Task: estimate the r²SCAN result for S at the Σ3 (111)[1-10] symmetric tilt grain boundary in fcc Cu (substituting for Cu on the boundary plane, one solute atom per 0.66 nm²) (remark: this method missed its lab check).
Answer: segregation energy from a substitutional site in bulk Cu (negative if bound) -0.01 eV